Zr2CN [R-3m, no. 166] by GGA-PBEsol -> lattice constant a 3.262 Å, lattice constant c 15.99 Å